Simulation summary

Formula; Space group; System; Functional; Remark; Result
Pb4 Se3 Sn2 Te3; P1; neutral Cu interstitial, 24-atom cell, from the pure elements; DFT-PBEsol; -; defect formation enthalpy ΔHf 0.91 eV
Ag2 Au3 In1; Pmmn; -; OFR2; -; DOS near EF (about ±0.4 eV) 0.278 states/eV per atom
Ag2 Mg1 Se4 Sn1; I4̄2m; As on the Se site, 12.5% As; DFT-HSE06; doubtful: a missing or small moment may come from starting with too little spin, or none; "calculated largest spacing between adjacent energy levels near the Fermi level 0.258 eV; calculated HOMO-LUMO energy gap ΔEHL 0.000 eV; net magnetic moment of the simulation cell (spin only) 0.000 μB; highest spin moment of any atom 0.000 μB"
K2 Pd3 Te4; Fmmm; -; r2SCAN+SOC; doubtful: it includes the strain energy of another functional's geometry; enthalpy of formation -0.70 eV per atom
(100)-oriented Al1 In1 Se2 surface; I4/mcm; 8.1 Å film; DFT-HSE06; doubtful: it includes the strain energy of another functional's geometry; surface energy γ 0.07 J m⁻²
(010)-oriented Au3 Ge2 surface; P1̄; 15.8 Å film; DFT-PBEsol; -; surface energy γ 0.67 J m⁻²
willemite-II Si3N4; I-43d; neutral Si vacancy, 28-atom cell; DFT-r2SCAN; -; "mean outward NN displacement Δr around the defect 0.132 Å; max. displacement of host atoms 0.152 Å"
Cd2 Mg3 Se9 Zn4; Cm; -; PET-MAD-S 1.6 (machine-learned potential); -; bulk modulus 53 GPa